formula, space group, functional, E_form [eV atom⁻¹]
Hf3TaP4, P3m1, PBEsol, -1.2
Rb2TlCO3F, P21/m, r²SCAN, -1.9
TlHgFCl2, P2_1/m, rVV10, -1.2
InAlPSb, Pmc2_1, PBEsol, -0.2
AuCoP, F-43m, rev-vdW-DF2, 0.1
SrFeN, P4/nmm, r²SCAN, -0.3
ScPdP, P-62m, PBEsol, -1.3
Co5Pt, Cmmm, r2SCAN+rVV10, -0.1
LaAu2Cd, Fm-3m, r²SCAN, -0.7
In2Ga2STe3, Pm, rVV10, -0.4
SrCu2, I4_1/amd, PET-MAD-S 1.6 (machine-learned potential), -0.1
K5AgO2Te, P4/mmm, PBEsol, -1.0
As2Ga2AlSb5, R3m, HSE06, 0.1
GaB2P3, P3m1, r²SCAN, -0.3
MgAgPdAu, Pmmm, LDA, -0.5
TiAuAl, F-43m, OFR2, -0.5